Calculated properties

InGaZnO₄ quenched into the amorphous state at 270 K ps⁻¹, In atom (bonded to 5 O at 2.03 to 2.24 Å), sample 8, generated by quenching, no defect introduced; r²SCAN (remark: such values missed their lab check, which had only other elements; a learned potential made the glass); quadrupole coupling C_Q of ¹¹⁵In: -305 MHz; field-gradient asymmetry η: 0.81